crystal & system & method & remark & result \\
\hline
reaction MoHCp2* → MoH(Cp)* + (Cp)* on Si-terminated Mo3Si(110) & - & harmonic transition-state theory on RPBE//rev-vdW-DF2 & - & log₁₀ of the forward rate constant k$_f$ (s⁻¹) at 200 °C 9.2; log₁₀ of the forward rate constant k$_f$ (s⁻¹) at 300 °C 9.7; log₁₀ of the forward rate constant k$_f$ (s⁻¹) at 400 °C 10.1; log10 of the site-normalized backward rate constant in s⁻¹ at unit coverages, 300 °C -2.4 \\
single Ru adatom at a B step (with a triangular microfacet) of Ru(0001), with Zn in every third edge site & - & transition-state theory on r²SCAN+rVV10 with PBEsol's prefactor & this method missed its lab check on barriers; the program warned about an electronic state; functionals disagree on its spin; the slab's magnetism may be an artefact; the added element's arrangement is assumed & terrace hopping rate per path at 25 °C 96 s⁻¹; terrace hopping rate per path at 100 °C 13000 s⁻¹; terrace hopping rate per path at 250 °C 3.3e+06 s⁻¹; terrace hopping rate per path at 400 °C 7.2e+07 s⁻¹ \\
amorphous In-Zn mixed oxide with a molar In-to-Zn ratio of 1:5 & O atom (neighbours In at 2.10 Å (which has 5 O), Zn at 2.12 Å (4 O), In at 2.15 Å (6 O), In at 2.18 Å (5 O); 2.73 Å from the defect) at interstitial H (charge -1; as H on metal; nearest metals Zn at 1.7 Å, Zn at 1.9 Å, In at 2.5 Å, Zn at 2.6 Å and Zn at 2.7 Å) & LAK on r²SCAN geometries & such values missed their lab check; a learned potential made the glass; usually not the lowest form at this charge & oxygen-17 quadrupolar coupling C_Q 1.81 MHz; electric field gradient asymmetry parameter 0.05 \\
gas-phase dissociative ionization e⁻ + Et2O → CH3CHOCH2CH3 + H⁺ + 2 e⁻ & parent molecule: diethyl ether & CCSD(T)//ωB97X-D3(BJ) & - & thermochemical reaction threshold ΔE(0 K) 17.63 eV \\